Computed values

optB88-vdW//rev-vdW-DF2 gives CHCCHCHC on the Al-terminated (001) surface of θ-phase CuAl2 (remark: the same calculation in rev-vdW-DF2 missed its lab check) a formation energy (against CH4(g) and H2(g)) of 5.48 eV. r2SCAN+rVV10 gives the etch step (*Si)GeH3 + HF(g) → *SiH + GeH3F(g) (HF breaking the last Ge-Si back bond) on Si(111) with a full layer of H, one on each top Si atom (1.15 nm² cell) a zero-point correction to the activation barrier (from the adsorbed state) of -0.11 eV, a zero-point correction to the transition-state energy (relative to the separated reactants) of -0.07 eV, a zero-point correction to the adsorption energy before reaction of 0.04 eV and a zero-point correction to the reaction energy (from the separated reactants to the separated products) of 0.01 eV. harmonic transition-state theory on optB88-vdW//rev-vdW-DF2 gives the reaction SiHBr* → SiH* + Br* on Si-terminated ZrSi2(021) (axes c < a < b) (remark: the same calculation in rev-vdW-DF2 missed its lab check on barriers) a log10 of the forward rate constant in s⁻¹ (200 °C) of 9.9, a log10 of the forward rate constant in s⁻¹ (300 °C) of 10.3, a log10 of the forward rate constant in s⁻¹ (400 °C) of 10.6 and a log10 of the backward rate constant in s⁻¹ (300 °C, per site at unit coverages) of 3.2. harmonic transition-state theory on RPBE//rev-vdW-DF2 predicts that the reaction SiH(CH3)2* → Si(CH3)2* + H* on Ir(111) (remark: no saddle was found on the path) has a log10 of the forward rate constant in s⁻¹ (200 °C) of 12.9, a log10 of the forward rate constant in s⁻¹ (300 °C) of 13.0, a log10 of the forward rate constant in s⁻¹ (400 °C) of 13.1 and a log10 of the backward rate constant in s⁻¹ (300 °C, per site at unit coverages) of 3.8. PBEsol on rescaled r2SCAN geometries gives a substrate-free layer, 0.41 nm thick, parallel to the (010) plane of orthorhombic TiSi2 (Fddd, #70) (with a the shortest axis and c the longest, 6 atomic layers, both faces Si-terminated and cut 0.72 Å above the next Ti layer) (remark: not checked against measurements; partly reconstructed from the ideal cut) an excess energy over the bulk crystal (0 K) of 0.844 eV/atom and an excess energy per nominal surface area (0 K) of 2.01 J/m². rev-vdW-DF2 on r2SCAN+rVV10 geometries gives Mn adatom on a free-standing 1T-PtSe2 monolayer with a nearest-neighbour Se divacancy across the layer, one vacancy in the top and one in the bottom face (remark: the same calculation in r2SCAN+rVV10 missed its lab check) an energy relative to the free atom (at the transition state for passing through) of -3.39 eV and an energy relative to an adatom on the pristine sheet (at the transition state for passing through) of -1.47 eV. r2SCAN+rVV10 predicts that the noncentrosymmetric orthorhombic Pca2₁ polymorph of ZrO2 ((111) film at -2% biaxial strain, single domain, axis 1 the long one and 3 along the polarization as counted from fluorite) has a clamped-ion piezoelectric constant e33 of 0.66 C/m², an internal-strain part of the piezoelectric constant e33 of -2.87 C/m² and a clamped-ion elastic constant C33 of 441 GPa. LC-ωPBE-D3(BJ)/SMD//B3LYP-D4 with no outer waters gives C7H5O2⁻ binding to [Al(H2O)6]³⁺ in water (giving [Al(C7H5O2)(H2O)5]²⁺ + H2O) (ligand, in any protonation state: benzoate) (remark: the same calculation in ωB97M-V/SMD missed its lab check; the method's mean absolute error on like measurements is 8.8 log units) a log10 of the binding constant at 25 °C of 13.1. r²SCAN gives a Zn atom (neighbours O at 2.04, 2.06, 2.06, 2.15 and 2.17 Å; nearest metal Zn at 2.66 Å) in amorphous In-Zn oxide (In:Zn = 1:3) (defect-free, quenched sample 3) (remark: not checked against measurements; a learned potential made the glass) an initial-state Zn 1s binding-energy shift (relative to its element's mean in the defect-free film) of 0.20 eV. binary-encounter-Bethe (BEB) theory on Hartree-Fock orbitals with an ωB97M-V threshold predicts that gaseous Ru(C2Me2)(CO)3 (name: (2-butyne)tricarbonylruthenium) (remark: not checked against measurements; Hartree-Fock's electronic state may differ from DFT's) has a peak total electron-impact ionization cross section of 22.0 Å² and an electron energy at the peak of the ionization cross section of 84 eV. RPBE//rev-vdW-DF2 predicts that β-TiCl3 (remark: not checked against measurements; has imaginary modes; open d shells are described poorly without a U) has an energy of formation of -1.5 eV per atom. When TiCl3 (phase not stated) is measured, the formation enthalpy is -172.3 kcal/mol (298 K, reduction equilibria). r2SCAN+rVV10//rev-vdW-DF2 predicts that *SiClN(CH3)2 → *N(CH3)2 + *SiCl on the Si-terminated (112) facet of tetragonal-phase MoSi2 (remark: not checked against measurements; the surface itself rearranges) has a reaction energy (each species adsorbed separately) of 0.06 eV. LDA predicts that AlN:La (4.17 cat%), layered hexagonal structure with the layers fixed flat (stress-free, one quasi-random Al46La2N48 cell) (remark: not checked against measurements) has a lattice constant a of 3.314 Å and a lattice constant c of 4.201 Å. transition-state theory on HSE06-D3(BJ)//r2SCAN+rVV10 gives (benzene)(1,3-cyclohexadiene)ruthenium adsorbed on a full inhibitor layer of (dimethylamino)trimethylsilane (bound by SiMe3(NMe2) + H* → SiC3H9* + C2H7N; 2.8 per nm²), less one molecule per cell, on amorphous SiO2 with 4.1 OH per nm² (1.45 nm² cell) (remark: not checked against measurements; one patch of a glass that a learned potential made; the slab has a lower form; with estimated vibrations) a Arrhenius activation energy of molecular desorption (250 °C) of 0.63 eV, a log10 of the rate constant of molecular desorption in s⁻¹ (150 °C) of 10.4, a log10 of the rate constant of molecular desorption in s⁻¹ (250 °C) of 11.8 and a log10 of the rate constant of molecular desorption in s⁻¹ (350 °C) of 12.8. HSE06 on r2SCAN geometries predicts that 3C-SiC (F-43m) with Sn on 3.7% of the Si sites (1.8×10²¹ cm⁻³) (periodic array of neutral dopants, at the undoped r2SCAN lattice, no spin-orbit coupling) (remark: this method missed its lab check) has a calculated change in the band gap on doping (between the host-like band edges) of -0.046 eV. transition-state theory on RPBE//r2SCAN+rVV10 predicts that the etch step (*GeH)(*Si)2SiH + HF(g) → (*GeH)(*Si)SiHF + *SiH (HF breaking the Si-Si back bond) on H/Si0.5Ge0.5(100)-(2×1) at a coverage of one H on each dimer atom (at the Si that starts bonded to H at 1.49, Si at 2.35, Si at 2.36 and Ge at 2.46 Å, whose 2.36 Å bond breaks, 1.22 nm² cell) (remark: r2SCAN+rVV10 missed its lab check on barriers; one random arrangement of the alloy) has a log10 of the rate of crossing the barrier in s⁻¹ (from the gas at 1 Torr, per free site, 25 °C) of -23.4, a log10 of the rate of crossing the barrier in s⁻¹ (from the gas at 1 Torr, per free site, 250 °C) of -11.9 and a log10 of the rate of crossing the barrier in s⁻¹ (from the gas at 1 Torr, per free site, 600 °C) of -5.7. optB88-vdW//r2SCAN+rVV10 predicts that the reaction Ru(tmm)(CO)3 → Ru(tmm)(CO)2* + CO* (Ru(tmm)(CO)3 = tricarbonyl(trimethylenemethane)ruthenium) at a full inhibitor layer of butanethiol (bound by BuSH → C4H9* + S* + ½ H2; 2.7 per nm²), less one molecule per cell, on bare W(110) (1.48 nm² cell) (remark: not checked against measurements; the inhibitors move aside, over an unknown barrier) has a reaction energy (from the separated reactants to the adsorbed products) of -3.33 eV. HSE06 on r2SCAN geometries predicts that an In atom (bonded to 4 O and 1 H; to 4 O without the defect; 1.98 Å from the defect) at an O vacancy holding two H (charge +2; as one H on metal and a hydroxyl; the missing O was bonded to 2 In and 1 Ga; nearest metals Ga at 1.7 Å, In at 2.0 Å, In at 2.3 Å, In at 3.6 Å and Zn at 4.6 Å) in underdense amorphous InGaZnO4 of density 4.75 g/cm³ (remark: such values missed their lab check, which had only other elements; a learned potential made the glass) has a quadrupole coupling C_Q of ¹¹⁵In of 196 MHz. r2SCAN on r2SCAN+rVV10 geometries gives the reaction Si-N + NH3 → Si-NH2 + H-N of one molecule with one Si-N bond in amorphous Si3N4 (at one 1.8 Å bond picked for a low transition state, with the attacked Si bonded to 4 N, and the leaving N to 3 Si at angles of 114° and 115° to the bond) (remark: the same calculation in r2SCAN+rVV10 missed its lab check on reaction energies; a learned potential made the glass; other bonds change too; the attacked bond doesn't fully break) a reaction energy (from the free gas and the empty glass, negative if favourable) of 0.81 eV. r2SCAN+rVV10 predicts that Ta in place of Hf paired with N in place of O at the 180° domain wall on (010) in polar orthorhombic (Pca21) Hf0.5Zr0.5O2 (with the tetragonal pattern reversed and the polar layers in register, which is locally Pbca, cations ordered in planes that alternate along c, charge 0, defect at (0, 0, 0) and (0.25, -0.25, 0.25) of the non-polar parent's cell, 3-fold O site, one defect per 53 Å² of wall) has a shortest bond of Ta (at its best place at the wall) of 1.90 Å, a Bader charge of Ta (at its best place at the wall) of 2.90 e, a shortest bond of N (at its best place at the wall) of 1.90 Å, a Bader charge of N (at its best place at the wall) of -1.60 e, a shortest bond of Ta (in its preferred domain) of 1.92 Å and a Bader charge of Ta (in its preferred domain) of 2.92 e. PBEsol gives ScAl3 (111) (L12 structure, unreconstructed) (remark: not checked against measurements) a surface energy of 1.4 J/m². r2SCAN+rVV10 on r2SCAN geometries gives interstitial Y in a-SiN:H with 20 at.% H (charge +2, Fermi level at mid-gap, mean over cells' lowest sites) (remark: not checked against measurements; the glass is a bond-switching model; charge or spin leaves the guest in some cells) a solution energy (against bulk Y) of -0.50 eV and a solution energy (against a free Y atom) of -4.84 eV. r2SCAN on HSE06 geometries predicts that an O_{C}-O_{C} pair in 4H-SiC (4H polytype, charge +1, spin 1/2, on the hexagonal site of C and the hexagonal site of C, about C1 symmetry, nucleus: O with 3 Si at 1.81 to 1.87 Å, part of the defect, 3.91 Å from the atom with the most spin) (remark: this charge is never the stable one; in a test radical the isotropic part was over 25% off the all-electron value) has an isotropic ¹⁷O hyperfine coupling a of -1.13 MHz and an axial ¹⁷O hyperfine coupling b (A∥ = a + 2b) of -0.64 MHz. rev-vdW-DF2 gives the surface step CH2NCHC(CH2)O* + O* → CH2C(O)CHNCH* + OH* on the (111) face of copper (remark: this method missed its lab check) an activation barrier from the separately adsorbed reactants of 1.05 eV.